Relaxed structures from a DFT study of Mn substituting for Ru at the coincidence interface of RuAl(110) with O-terminated α-quartz SiO2(0001)

They can include metastable forms and reference structures, such as a clean host or a free molecule. Learned potentials proposed many of the starting structures, and made any amorphous part.

A periodic cell (Al66MnO72Ru65Si30, net moment 0.8 μB), relaxed in r2SCAN with the first 38 atoms held:
234
Lattice="0 8.4365 0 -14.9137 0 0 -0.4803 -0.4658 24.4985" pbc="T T T"
Si -7.204 1.386 21.048
Si -12.244 1.448 21.085
Si -4.684 5.603 21.059
Si -9.737 5.685 21.062
Si -2.287 1.564 21.209
Si -14.626 5.866 21.15
O -5.94 1.934 21.897
O -3.353 5.96 21.913
O -13.342 0.714 22.037
O -10.944 1.733 22.004
O -10.786 4.905 22.041
O -5.75 5.009 22.131
O -13.321 6.007 22.081
O -8.534 6.11 22.073
O -8.107 0.61 22.187
O -1.005 1.626 22.215
O -3.445 1.168 22.319
O -0.766 5.387 22.341
Al -2.356 5.418 23.339
Al -5.171 1.172 23.378
Al -14.395 1.254 23.397
Ru -10.044 3.383 23.498
Ru -6.549 3.363 23.513
Al -11.093 0.989 23.643
Al -8.234 5.227 23.639
Al -11.251 5.661 23.627
Ru -9.485 7.542 23.556
Ru -12.856 7.611 23.581
Ru -3.693 7.573 23.608
Al -8.305 1.555 23.715
Ru -0.801 3.388 23.709
Al -14.129 5.356 23.68
Ru -6.838 7.683 23.672
Al -2.236 1.227 23.808
Ru -3.743 3.349 23.796
Al -5.337 5.646 23.759
Ru -0.823 7.485 23.801
Ru -12.723 3.238 23.884
Ru -6.242 1.719 1.101
Ru -12.251 1.822 1.054
Ru -3.241 5.914 1.11
Ru -9.247 5.961 1.139
Ru -0.347 6.013 1.145
Ru -9.264 1.727 1.182
Ru -0.248 1.702 1.198
Ru -3.342 1.765 1.182
Al -7.771 3.844 1.161
Al -4.846 3.873 1.241
Ru -12.221 5.909 1.166
Ru -6.305 5.969 1.177
Al -10.744 8.051 1.156
Al -4.76 8.056 1.198
Al -1.74 3.823 1.292
Al -13.84 3.892 1.332
Al -10.627 3.871 1.315
Al -13.651 8.062 1.258
Al -7.783 8.07 1.259
Al -1.866 8.109 1.277
Al -13.694 1.733 3.331
Al -10.763 1.747 3.318
Al -7.741 1.725 3.291
Al -1.794 1.733 3.299
Al -4.818 1.751 3.305
Ru -12.241 3.848 3.329
Ru -9.226 3.831 3.339
Ru -3.289 3.842 3.303
Ru -6.294 3.863 3.279
Al -10.729 5.945 3.312
Al -13.738 5.962 3.312
Al -7.798 5.973 3.305
Al -4.749 5.953 3.261
Al -1.806 5.965 3.315
Ru -12.211 8.058 3.306
Ru -9.273 8.075 3.308
Ru -6.263 8.059 3.317
Ru -3.311 8.076 3.312
Ru -0.297 8.066 3.304
Ru -0.314 3.846 3.379
Ru -0.296 1.744 5.429
Ru -6.273 1.753 5.425
Ru -3.295 1.752 5.396
Al -10.798 3.84 5.403
Al -7.717 3.857 5.398
Al -4.779 3.863 5.359
Al -1.828 3.857 5.436
Ru -6.25 5.978 5.378
Ru -3.287 5.978 5.411
Ru -0.318 5.961 5.437
Al -13.756 8.062 5.403
Al -10.713 8.064 5.427
Al -7.794 8.076 5.415
Al -4.773 8.09 5.432
Al -1.786 8.082 5.39
Ru -12.24 1.703 5.479
Ru -9.257 1.758 5.458
Al -13.689 3.849 5.455
Ru -9.266 5.935 5.452
Ru -12.247 5.974 5.452
Al -7.713 5.995 7.412
Al -7.745 1.731 7.528
Al -4.746 1.761 7.54
Al -1.816 1.772 7.471
Ru -9.25 3.845 7.519
Ru -6.252 3.866 7.523
Ru -3.356 3.888 7.506
Ru -0.313 3.854 7.517
Al -13.77 5.926 7.528
Al -10.797 5.937 7.514
Al -4.767 6.018 7.492
Ru -6.289 8.108 7.514
Ru -3.223 8.093 7.502
Al -10.77 1.72 7.571
Al -13.735 1.768 7.571
Al -1.805 5.98 7.568
Ru -12.273 8.051 7.569
Ru -0.276 8.077 7.589
Ru -12.179 3.826 7.688
Ru -9.327 8.033 7.689
Al -4.724 8.227 9.443
Ru -7.822 4.021 9.529
Al -1.861 3.98 9.46
Al -13.94 3.835 9.637
Ru -6.301 6.018 9.611
Mn -9.182 6.129 9.601
Ru -9.243 1.72 9.652
Ru -0.4 1.731 9.68
Ru -6.243 1.872 9.724
Al -4.759 3.892 9.681
Ru -12.333 5.85 9.695
Al -1.801 8.031 9.684
Ru -13.615 8.058 9.69
Al -7.567 8.221 9.679
Ru -3.156 1.807 9.766
Ru -10.426 3.96 9.773
Ru -3.401 6.049 9.773
Ru -0.309 5.974 9.794
Ru -11.004 8.068 9.768
Ru -12.251 1.799 9.857
Al -7.734 2.551 11.546
Ru -12.214 3.605 11.49
Ru -9.185 7.727 11.492
Al -4.918 6.687 11.602
Al -4.726 1.569 11.709
Al -1.485 2.583 11.732
Al -1.986 5.66 11.736
Al -10.813 5.89 11.66
Al -14.069 1.111 11.783
Al -7.585 5.784 11.816
Al -10.46 1.734 11.895
Al -13.61 6.286 11.941
O -4.791 -0.077 12.619
O -2.275 3.97 12.665
O -7.51 4.196 12.702
O -14.472 8.007 12.801
O -9.011 2.356 12.932
O -13.562 4.633 12.854
O -10.433 0.303 13.001
O -14.928 2.362 12.985
O -6.312 6.536 12.971
O -11.975 6.613 12.968
O -4.536 2.612 13.102
O -1.799 6.623 13.166
Si -3.472 3.584 13.766
Si -0.815 7.663 13.843
Si -5.776 7.828 13.825
Si -14.078 3.484 13.874
Si -8.438 3.55 13.878
Si -11.248 7.713 13.933
O -6.865 0.465 14.342
O -1.681 0.514 14.345
O -4.188 4.918 14.334
O -9.564 4.518 14.49
O -12.911 2.699 14.718
O -12.348 0.124 14.755
O -14.984 4.31 14.927
O -7.506 2.947 15.043
O -2.715 2.862 14.996
O -10.237 6.994 14.986
O -15.026 7.003 15.144
O -4.959 7.29 15.107
Si -12.329 1.481 15.633
Si -7.092 1.487 15.604
Si -2.098 1.496 15.568
Si -4.469 5.837 15.637
Si -9.65 5.655 15.661
Si -14.652 5.607 15.839
O -10.809 1.758 16.138
O -13.081 5.66 16.207
O -8.156 5.866 16.237
O -5.715 1.641 16.413
O -0.769 1.864 16.393
O -3.088 6.027 16.441
O -8.3 0.965 16.536
O -3.179 0.849 16.584
O -5.621 5.211 16.596
O -13.232 1.211 16.941
O -10.614 5.148 16.853
O -0.591 5.44 17.189
Si -9.715 1.3 17.26
Si -7.05 5.411 17.343
Si -4.544 1.127 17.402
Si -12.093 5.405 17.459
Si -14.705 1.379 17.568
Si -2.129 5.544 17.64
O -10.149 -0.059 18.023
O -4.976 -0.257 18.093
O -7.478 4.037 18.084
O -2.585 4.087 18.134
O -15.255 -0.008 18.183
O -9.57 2.507 18.323
O -12.594 4.101 18.267
O -6.976 6.57 18.463
O -12.095 6.678 18.452
O -4.343 2.228 18.573
O -14.656 2.494 18.733
O -2.186 6.619 18.844
Si -8.574 3.478 19.152
Si -6.017 7.633 19.2
Si -11.114 7.753 19.166
Si -3.541 3.443 19.252
Si -13.632 3.56 19.381
Si -1.217 7.791 19.378
O -6.887 0.401 19.808
O -11.98 0.519 19.792
O -4.534 4.564 19.826
O -9.351 4.72 19.817
O -14.512 4.764 19.993
O -2.165 0.462 20.057
O -7.917 2.659 20.364
O -10.303 7.033 20.357
O -5.21 6.981 20.417
O -2.626 2.96 20.502
O -15.122 7.245 20.507
O -12.82 2.869 20.578

A periodic cell (Al66MnO72Ru65Si30, net moment 3.2 μB), relaxed in r2SCAN with the first 38 atoms held:
234
Lattice="0 8.4365 0 -14.9137 0 0 -0.4803 -0.4658 24.4985" pbc="T T T"
Si -7.204 1.386 21.048
Si -12.244 1.448 21.085
Si -4.684 5.603 21.059
Si -9.737 5.685 21.062
Si -2.287 1.564 21.209
Si -14.626 5.866 21.15
O -5.94 1.934 21.897
O -3.353 5.96 21.913
O -13.342 0.714 22.037
O -10.944 1.733 22.004
O -10.786 4.905 22.041
O -5.75 5.009 22.131
O -13.321 6.007 22.081
O -8.534 6.11 22.073
O -8.107 0.61 22.187
O -1.005 1.626 22.215
O -3.445 1.168 22.319
O -0.766 5.387 22.341
Al -2.356 5.418 23.339
Al -5.171 1.172 23.378
Al -14.395 1.254 23.397
Ru -10.044 3.383 23.498
Ru -6.549 3.363 23.513
Al -11.093 0.989 23.643
Al -8.234 5.227 23.639
Al -11.251 5.661 23.627
Ru -9.485 7.542 23.556
Ru -12.856 7.611 23.581
Ru -3.693 7.573 23.608
Al -8.305 1.555 23.715
Ru -0.801 3.388 23.709
Al -14.129 5.356 23.68
Ru -6.838 7.683 23.672
Al -2.236 1.227 23.808
Ru -3.743 3.349 23.796
Al -5.337 5.646 23.759
Ru -0.823 7.485 23.801
Ru -12.723 3.238 23.884
Ru -6.24 1.718 1.103
Ru -12.249 1.822 1.053
Ru -3.242 5.912 1.111
Ru -9.245 5.959 1.139
Ru -0.346 6.013 1.145
Ru -9.261 1.727 1.181
Ru -0.248 1.702 1.198
Ru -3.341 1.764 1.183
Al -7.767 3.843 1.161
Al -4.844 3.872 1.245
Ru -12.218 5.907 1.165
Ru -6.303 5.968 1.179
Al -10.742 8.05 1.155
Al -4.759 8.055 1.198
Al -1.74 3.822 1.294
Al -13.839 3.892 1.333
Al -10.624 3.87 1.316
Al -13.649 8.061 1.257
Al -7.781 8.068 1.258
Al -1.865 8.108 1.277
Al -13.692 1.733 3.328
Al -10.759 1.747 3.309
Al -7.733 1.721 3.286
Al -4.81 1.748 3.311
Al -1.798 1.73 3.297
Ru -12.236 3.849 3.329
Ru -9.217 3.83 3.341
Ru -3.288 3.842 3.309
Ru -6.291 3.859 3.286
Al -10.725 5.944 3.313
Al -13.732 5.962 3.313
Al -7.79 5.972 3.308
Al -4.755 5.95 3.271
Al -1.8 5.965 3.31
Ru -12.206 8.057 3.303
Ru -9.268 8.072 3.308
Ru -6.259 8.057 3.317
Ru -3.31 8.072 3.31
Ru -0.293 8.066 3.301
Ru -0.311 3.844 3.381
Ru -6.268 1.744 5.43
Ru -3.289 1.748 5.409
Ru -0.302 1.745 5.421
Ru -9.241 1.751 5.445
Al -10.786 3.837 5.404
Al -7.716 3.852 5.412
Al -4.778 3.858 5.373
Al -1.82 3.855 5.447
Ru -6.259 5.966 5.397
Ru -3.279 5.972 5.404
Ru -0.313 5.961 5.432
Al -13.747 8.059 5.399
Al -10.71 8.061 5.422
Al -7.783 8.068 5.412
Al -4.768 8.078 5.43
Al -1.787 8.08 5.382
Ru -12.231 1.703 5.462
Al -13.682 3.847 5.456
Ru -9.257 5.933 5.455
Ru -12.233 5.971 5.452
Al -10.734 1.72 7.524
Al -7.738 1.719 7.539
Al -13.742 1.762 7.513
Al -1.8 1.774 7.503
Ru -9.24 3.839 7.523
Ru -6.266 3.851 7.548
Ru -3.345 3.876 7.512
Ru -0.293 3.859 7.526
Al -13.759 5.932 7.519
Al -10.756 5.948 7.534
Al -7.74 5.999 7.475
Al -4.75 6.003 7.473
Ru -6.276 8.095 7.51
Ru -3.212 8.09 7.501
Al -4.744 1.754 7.55
Al -1.801 5.97 7.566
Ru -12.272 8.054 7.577
Ru -0.291 8.081 7.563
Ru -12.155 3.817 7.694
Ru -9.305 8.063 7.657
Al -4.711 8.206 9.441
Al -1.841 3.957 9.465
Al -13.888 3.888 9.645
Ru -7.838 3.954 9.559
Ru -9.226 6.031 9.634
Ru -6.233 5.971 9.589
Ru -9.249 1.649 9.68
Ru -6.24 1.811 9.736
Ru -0.308 1.751 9.693
Al -4.749 3.85 9.683
Ru -12.306 5.892 9.659
Ru -13.663 8.078 9.69
Ru -10.979 8.094 9.746
Al -7.554 8.112 9.688
Al -1.786 8.056 9.686
Mn -12.255 1.813 9.812
Ru -3.156 1.794 9.783
Ru -10.447 3.824 9.813
Ru -3.384 6.035 9.77
Ru -0.299 5.993 9.787
Ru -12.221 3.601 11.512
Ru -9.268 7.77 11.508
Al -7.726 2.475 11.565
Al -4.926 6.679 11.603
Al -4.7 1.544 11.725
Al -1.53 2.538 11.725
Al -1.978 5.649 11.738
Al -7.573 5.809 11.738
Al -10.862 5.859 11.668
Al -14.042 1.117 11.839
Al -13.627 6.288 11.935
Al -10.497 1.796 11.975
O -4.777 -0.099 12.631
O -7.528 4.22 12.649
O -2.288 3.962 12.655
O -13.613 4.631 12.845
O -14.487 8.003 12.816
O -10.46 0.329 13.04
O -14.973 2.346 13.004
O -8.989 2.352 12.962
O -12.001 6.618 12.977
O -6.354 6.558 12.957
O -4.549 2.605 13.111
O -1.804 6.61 13.168
Si -3.481 3.583 13.763
Si -5.793 7.83 13.824
Si -14.116 3.48 13.872
Si -8.413 3.584 13.86
Si -11.279 7.718 13.948
Si -0.832 7.657 13.854
O -6.86 0.491 14.333
O -1.708 0.503 14.35
O -4.2 4.919 14.329
O -9.546 4.541 14.476
O -12.949 2.701 14.728
O -12.381 0.123 14.773
O -15.01 4.312 14.933
O -2.724 2.863 14.996
O -7.466 2.989 15.02
O -10.257 6.997 14.99
O -4.99 7.28 15.11
O -15.047 7.004 15.16
Si -12.356 1.487 15.639
Si -7.092 1.52 15.591
Si -2.113 1.495 15.568
Si -4.484 5.832 15.636
Si -9.657 5.661 15.659
Si -14.668 5.605 15.845
O -10.835 1.768 16.138
O -13.095 5.659 16.209
O -8.168 5.88 16.248
O -5.726 1.652 16.422
O -0.783 1.86 16.394
O -3.102 6.026 16.44
O -8.319 1.008 16.505
O -3.194 0.852 16.586
O -5.632 5.204 16.597
O -10.626 5.136 16.84
O -13.246 1.214 16.956
Si -9.729 1.314 17.249
O -0.603 5.438 17.198
Si -7.06 5.41 17.345
Si -4.556 1.129 17.406
Si -12.1 5.402 17.454
Si -14.722 1.379 17.573
Si -2.143 5.542 17.64
O -10.147 -0.052 18.013
O -4.989 -0.26 18.088
O -7.49 4.033 18.078
O -2.601 4.083 18.13
O -0.356 -0.009 18.185
O -9.584 2.509 18.325
O -12.602 4.101 18.266
O -12.087 6.678 18.445
O -6.98 6.561 18.473
O -4.352 2.221 18.585
O -14.672 2.495 18.738
O -2.2 6.616 18.848
Si -8.581 3.474 19.151
Si -6.021 7.629 19.202
Si -11.109 7.755 19.159
Si -3.548 3.439 19.254
Si -13.639 3.557 19.38
Si -1.229 7.785 19.38
O -6.89 0.398 19.811
O -11.976 0.517 19.793
O -4.538 4.561 19.829
O -9.353 4.718 19.819
O -14.513 4.763 19.995
O -2.172 0.457 20.061
O -7.919 2.656 20.361
O -10.297 7.033 20.351
O -5.207 6.982 20.417
O -2.626 2.96 20.501
O -15.128 7.243 20.506
O -12.824 2.865 20.575

A periodic cell (Al66MnO72Ru65Si30, net moment 4 μB), relaxed in r2SCAN with the first 38 atoms held:
234
Lattice="0 8.4365 0 -14.9137 0 0 -0.4803 -0.4658 24.4985" pbc="T T T"
Si -7.204 1.386 21.048
Si -12.244 1.448 21.085
Si -4.684 5.603 21.059
Si -9.737 5.685 21.062
Si -2.287 1.564 21.209
Si -14.626 5.866 21.15
O -5.94 1.934 21.897
O -3.353 5.96 21.913
O -13.342 0.714 22.037
O -10.944 1.733 22.004
O -10.786 4.905 22.041
O -5.75 5.009 22.131
O -13.321 6.007 22.081
O -8.534 6.11 22.073
O -8.107 0.61 22.187
O -1.005 1.626 22.215
O -3.445 1.168 22.319
O -0.766 5.387 22.341
Al -2.356 5.418 23.339
Al -5.171 1.172 23.378
Al -14.395 1.254 23.397
Ru -10.044 3.383 23.498
Ru -6.549 3.363 23.513
Al -11.093 0.989 23.643
Al -8.234 5.227 23.639
Al -11.251 5.661 23.627
Ru -9.485 7.542 23.556
Ru -12.856 7.611 23.581
Ru -3.693 7.573 23.608
Al -8.305 1.555 23.715
Ru -0.801 3.388 23.709
Al -14.129 5.356 23.68
Ru -6.838 7.683 23.672
Al -2.236 1.227 23.808
Ru -3.743 3.349 23.796
Al -5.337 5.646 23.759
Ru -0.823 7.485 23.801
Ru -12.723 3.238 23.884
Ru -6.244 1.715 1.103
Ru -12.247 1.819 1.056
Ru -3.242 5.906 1.109
Ru -9.247 5.956 1.142
Ru -0.344 6.008 1.145
Ru -9.263 1.724 1.185
Ru -0.247 1.698 1.197
Ru -3.341 1.762 1.182
Al -7.769 3.841 1.164
Al -4.85 3.867 1.247
Ru -12.218 5.903 1.168
Ru -6.304 5.964 1.179
Al -10.742 8.047 1.157
Al -4.761 8.052 1.198
Al -1.738 3.817 1.296
Al -13.835 3.887 1.337
Al -10.624 3.865 1.321
Al -13.649 8.057 1.256
Al -7.781 8.064 1.256
Al -1.865 8.103 1.274
Al -13.689 1.725 3.328
Al -10.761 1.736 3.322
Al -7.739 1.715 3.294
Al -4.819 1.741 3.304
Al -1.789 1.723 3.298
Ru -12.229 3.84 3.341
Ru -3.293 3.832 3.306
Ru -6.3 3.854 3.294
Al -10.727 5.938 3.321
Al -4.756 5.943 3.27
Al -13.725 5.95 3.321
Al -7.794 5.964 3.309
Al -1.8 5.953 3.31
Ru -12.209 8.048 3.303
Ru -6.263 8.05 3.317
Ru -9.266 8.065 3.307
Ru -3.308 8.064 3.306
Ru -0.293 8.054 3.297
Ru -9.22 3.823 3.353
Ru -0.307 3.834 3.382
Ru -6.272 1.735 5.428
Ru -3.295 1.731 5.389
Ru -0.283 1.727 5.429
Al -10.778 3.825 5.439
Al -7.727 3.84 5.441
Al -4.789 3.846 5.38
Al -1.83 3.836 5.429
Ru -0.312 5.941 5.434
Ru -6.265 5.954 5.396
Ru -3.28 5.957 5.402
Al -13.756 8.039 5.391
Al -10.707 8.051 5.407
Al -7.788 8.059 5.41
Al -4.769 8.063 5.418
Al -1.778 8.065 5.377
Ru -12.24 1.688 5.483
Ru -9.253 1.746 5.463
Al -13.674 3.834 5.462
Ru -9.257 5.921 5.464
Ru -12.225 5.953 5.476
Al -7.742 1.703 7.531
Al -4.738 1.738 7.529
Al -1.812 1.748 7.452
Ru -0.314 3.829 7.501
Ru -3.352 3.858 7.504
Al -13.766 5.896 7.524
Al -7.729 5.98 7.484
Al -4.757 5.98 7.461
Ru -12.271 8.018 7.539
Ru -6.269 8.081 7.498
Ru -3.209 8.066 7.487
Al -10.793 1.714 7.566
Al -13.719 1.752 7.596
Ru -9.223 3.821 7.604
Ru -6.28 3.831 7.582
Al -10.741 5.918 7.57
Al -1.799 5.953 7.563
Ru -9.328 8.052 7.63
Ru -0.268 8.055 7.585
Ru -12.157 3.814 7.718
Al -1.854 3.966 9.449
Al -4.699 8.195 9.421
Ru -9.288 1.661 9.602
Al -13.942 3.786 9.584
Ru -9.146 6.04 9.612
Ru -6.206 5.954 9.595
Al -7.55 8.094 9.641
Ru -0.425 1.705 9.681
Ru -6.215 1.784 9.711
Al -4.741 3.829 9.687
Ru -7.802 3.892 9.677
Ru -12.348 5.81 9.714
Ru -13.613 8.049 9.659
Ru -10.975 8.046 9.713
Al -1.794 7.991 9.677
Ru -3.135 1.78 9.751
Ru -3.395 6.018 9.761
Ru -0.287 5.954 9.788
Ru -10.402 3.878 9.874
Ru -12.3 1.813 10.021
Al -7.795 1.889 11.521
Ru -9.209 7.922 11.483
Mn -12.268 3.821 11.571
Al -10.757 6.048 11.591
Al -4.871 6.73 11.606
Al -4.664 1.574 11.702
Al -1.482 2.599 11.727
Al -1.959 5.669 11.719
Al -14.086 1.108 11.765
Al -7.586 5.95 11.76
Al -10.465 1.764 11.881
Al -13.607 6.357 11.938
O -4.648 -0.025 12.653
O -2.258 3.992 12.658
O -7.607 4.564 12.813
O -14.472 8.01 12.799
O -8.941 2.419 12.873
O -13.541 4.659 12.886
O -11.952 6.671 12.931
O -6.275 6.697 12.882
O -14.911 2.39 12.962
O -10.434 0.412 13.088
O -4.538 2.671 13.057
O -1.807 6.645 13.146
Si -3.475 3.621 13.746
Si -8.418 3.655 13.809
Si -0.825 7.674 13.84
Si -5.713 7.914 13.809
Si -14.091 3.501 13.887
Si -11.235 7.742 13.943
O -1.671 0.536 14.341
O -6.808 0.557 14.296
O -4.181 4.96 14.314
O -9.656 4.43 14.527
O -12.907 2.684 14.675
O -12.36 0.1 14.789
O -14.996 4.308 14.948
O -2.732 2.877 14.974
O -7.469 3.019 14.966
O -10.229 6.968 14.956
O -15.04 7.002 15.136
O -4.973 7.316 15.109
Si -12.344 1.479 15.631
Si -2.121 1.514 15.559
Si -7.09 1.572 15.559
Si -9.676 5.613 15.643
Si -4.481 5.86 15.628
Si -14.664 5.617 15.849
O -10.837 1.768 16.148
O -13.095 5.668 16.215
O -8.176 5.831 16.211
O -5.734 1.693 16.418
O -0.809 1.888 16.408
O -3.101 6.042 16.439
O -8.313 1.026 16.466
O -3.214 0.86 16.555
O -5.629 5.223 16.58
O -13.268 1.238 16.927
O -10.629 5.167 16.87
Si -9.711 1.318 17.239
O -0.607 5.456 17.195
Si -7.065 5.411 17.32
Si -4.569 1.144 17.391
Si -12.104 5.421 17.468
Si -14.734 1.392 17.569
Si -2.148 5.553 17.64
O -10.128 -0.046 18.012
O -5 -0.245 18.073
O -7.47 4.041 18.084
O -2.599 4.092 18.127
O -0.36 -0.002 18.177
O -9.563 2.514 18.314
O -12.607 4.117 18.276
O -6.994 6.579 18.436
O -12.1 6.703 18.451
O -4.34 2.223 18.577
O -14.669 2.497 18.742
O -2.201 6.622 18.85
Si -8.568 3.48 19.148
Si -6.029 7.63 19.185
Si -11.098 7.765 19.156
Si -3.542 3.44 19.252
Si -13.64 3.56 19.386
Si -1.225 7.789 19.378
O -6.892 0.394 19.813
O -11.964 0.531 19.788
O -4.534 4.555 19.835
O -9.348 4.718 19.82
O -14.522 4.76 19.998
O -2.169 0.457 20.063
O -10.296 7.033 20.348
O -7.914 2.658 20.361
O -5.214 6.97 20.394
O -2.618 2.959 20.497
O -15.121 7.243 20.5
O -12.826 2.868 20.581

A periodic cell (Al66MnO72Ru65Si30, net moment 1.5 μB), relaxed in r2SCAN with the first 38 atoms held:
234
Lattice="0 8.4365 0 -14.9137 0 0 -0.4803 -0.4658 24.4985" pbc="T T T"
Si -7.204 1.386 21.048
Si -12.244 1.448 21.085
Si -4.684 5.603 21.059
Si -9.737 5.685 21.062
Si -2.287 1.564 21.209
Si -14.626 5.866 21.15
O -5.94 1.934 21.897
O -3.353 5.96 21.913
O -13.342 0.714 22.037
O -10.944 1.733 22.004
O -10.786 4.905 22.041
O -5.75 5.009 22.131
O -13.321 6.007 22.081
O -8.534 6.11 22.073
O -8.107 0.61 22.187
O -1.005 1.626 22.215
O -3.445 1.168 22.319
O -0.766 5.387 22.341
Al -2.356 5.418 23.339
Al -5.171 1.172 23.378
Al -14.395 1.254 23.397
Ru -10.044 3.383 23.498
Ru -6.549 3.363 23.513
Al -11.093 0.989 23.643
Al -8.234 5.227 23.639
Al -11.251 5.661 23.627
Ru -9.485 7.542 23.556
Ru -12.856 7.611 23.581
Ru -3.693 7.573 23.608
Al -8.305 1.555 23.715
Ru -0.801 3.388 23.709
Al -14.129 5.356 23.68
Ru -6.838 7.683 23.672
Al -2.236 1.227 23.808
Ru -3.743 3.349 23.796
Al -5.337 5.646 23.759
Ru -0.823 7.485 23.801
Ru -12.723 3.238 23.884
Ru -6.243 1.716 1.101
Ru -12.247 1.82 1.053
Ru -3.243 5.91 1.112
Ru -9.246 5.958 1.141
Ru -0.343 6.009 1.145
Ru -9.262 1.725 1.182
Ru -0.249 1.699 1.195
Ru -3.339 1.761 1.182
Al -7.769 3.842 1.164
Al -4.846 3.868 1.246
Ru -12.218 5.905 1.167
Ru -6.302 5.965 1.179
Al -10.74 8.048 1.156
Al -4.76 8.054 1.198
Al -1.742 3.82 1.293
Al -13.835 3.889 1.334
Al -10.623 3.868 1.319
Al -13.648 8.058 1.256
Al -7.78 8.065 1.259
Al -1.865 8.103 1.276
Al -13.695 1.729 3.314
Al -10.755 1.74 3.311
Al -7.738 1.716 3.285
Al -4.811 1.743 3.295
Al -1.792 1.724 3.296
Ru -12.229 3.843 3.336
Ru -9.217 3.828 3.349
Ru -3.29 3.834 3.308
Ru -6.295 3.855 3.292
Al -10.723 5.939 3.32
Al -4.757 5.942 3.273
Al -13.724 5.953 3.32
Al -7.79 5.966 3.308
Al -1.801 5.956 3.308
Ru -12.206 8.051 3.304
Ru -9.267 8.063 3.309
Ru -6.26 8.051 3.32
Ru -3.31 8.064 3.31
Ru -0.291 8.056 3.299
Ru -0.309 3.839 3.378
Ru -12.249 1.7 5.449
Ru -9.247 1.75 5.443
Ru -6.256 1.732 5.41
Ru -3.295 1.733 5.392
Ru -0.286 1.733 5.419
Al -10.771 3.835 5.432
Al -7.722 3.841 5.434
Al -1.825 3.839 5.434
Al -4.786 3.85 5.382
Ru -0.312 5.946 5.431
Ru -6.267 5.955 5.401
Ru -3.277 5.958 5.403
Al -13.75 8.043 5.397
Al -10.705 8.06 5.42
Al -7.787 8.064 5.418
Al -4.769 8.059 5.428
Al -1.779 8.068 5.379
Al -13.676 3.847 5.458
Ru -9.25 5.927 5.464
Ru -12.22 5.964 5.471
Al -10.806 1.732 7.481
Al -7.71 1.718 7.476
Al -4.741 1.736 7.535
Al -1.805 1.753 7.452
Ru -0.305 3.839 7.509
Ru -3.347 3.856 7.508
Al -13.76 5.913 7.517
Al -7.738 5.982 7.498
Al -4.757 5.981 7.461
Ru -6.274 8.08 7.514
Ru -3.209 8.07 7.492
Al -13.73 1.758 7.56
Ru -9.216 3.816 7.612
Ru -6.275 3.829 7.577
Al -10.729 5.941 7.56
Al -1.799 5.955 7.562
Ru -12.272 8.041 7.556
Ru -0.272 8.06 7.577
Ru -12.158 3.825 7.701
Ru -9.318 8.104 7.671
Al -4.696 8.189 9.426
Al -1.849 3.964 9.452
Mn -9.314 1.593 9.583
Al -13.929 3.824 9.621
Ru -6.211 5.919 9.601
Ru -9.172 5.988 9.64
Ru -0.4 1.716 9.672
Ru -6.239 1.772 9.733
Ru -7.786 3.834 9.693
Al -4.729 3.816 9.687
Ru -12.312 5.842 9.666
Ru -13.625 8.033 9.678
Al -7.541 8.036 9.669
Al -1.785 7.996 9.675
Ru -12.277 1.786 9.847
Ru -3.129 1.776 9.759
Ru -3.397 6.014 9.762
Ru -0.293 5.951 9.793
Ru -11.012 8.044 9.759
Ru -10.408 3.813 9.884
Ru -12.224 3.588 11.505
Ru -9.302 7.99 11.457
Al -7.805 1.855 11.568
Al -10.821 5.924 11.615
Al -4.878 6.728 11.606
Al -4.641 1.567 11.711
Al -1.474 2.598 11.73
Al -1.953 5.669 11.725
Al -7.596 5.957 11.737
Al -14.076 1.1 11.777
Al -13.604 6.27 11.926
Al -10.51 1.869 12.056
O -4.635 -0.027 12.663
O -2.258 3.994 12.657
O -14.469 8.022 12.807
O -8.912 2.432 12.922
O -13.533 4.64 12.882
O -7.684 4.66 12.885
O -11.955 6.649 12.935
O -6.301 6.733 12.86
O -14.921 2.379 12.965
O -10.447 0.404 13.114
O -4.538 2.674 13.06
O -1.808 6.654 13.145
Si -3.471 3.623 13.748
Si -0.82 7.68 13.84
Si -5.719 7.924 13.806
Si -14.076 3.483 13.883
Si -8.42 3.681 13.863
Si -11.253 7.721 13.956
O -1.674 0.536 14.347
O -6.801 0.582 14.291
O -4.185 4.962 14.312
O -9.682 4.386 14.604
O -12.942 2.666 14.733
O -12.37 0.078 14.809
O -14.993 4.311 14.926
O -10.23 6.945 14.95
O -2.731 2.88 14.978
O -7.434 3.043 14.986
O -15.044 7.002 15.138
O -4.996 7.309 15.107
Si -2.116 1.517 15.563
Si -7.082 1.584 15.567
Si -4.49 5.858 15.628
Si -12.359 1.456 15.656
Si -9.689 5.607 15.677
Si -14.669 5.61 15.84
O -10.848 1.752 16.159
O -13.101 5.666 16.221
O -8.183 5.835 16.226
O -5.731 1.687 16.431
O -0.802 1.889 16.411
O -3.112 6.046 16.441
O -8.316 1.036 16.459
O -3.208 0.864 16.562
O -5.634 5.218 16.582
O -10.635 5.194 16.915
O -13.269 1.2 16.959
Si -9.714 1.311 17.242
O -0.617 5.444 17.184
Si -7.066 5.408 17.328
Si -4.562 1.139 17.4
Si -12.124 5.428 17.485
Si -14.74 1.381 17.579
Si -2.154 5.547 17.636
O -10.126 -0.058 18.012
O -4.994 -0.253 18.076
O -7.473 4.037 18.087
O -2.61 4.085 18.118
O -0.383 -0.009 18.178
O -9.564 2.506 18.319
O -12.62 4.116 18.283
O -6.991 6.575 18.444
O -12.127 6.711 18.468
O -4.342 2.214 18.591
O -14.676 2.485 18.753
O -2.205 6.606 18.855
Si -8.572 3.477 19.151
Si -6.027 7.629 19.188
Si -11.103 7.764 19.157
Si -3.543 3.438 19.253
Si -13.65 3.554 19.392
Si -1.237 7.78 19.383
O -6.89 0.396 19.811
O -11.958 0.538 19.787
O -4.534 4.554 19.836
O -9.349 4.716 19.822
O -14.532 4.756 20.002
O -2.18 0.448 20.07
O -10.3 7.031 20.348
O -7.917 2.657 20.365
O -5.214 6.972 20.4
O -2.613 2.959 20.495
O -15.125 7.242 20.502
O -12.831 2.868 20.588
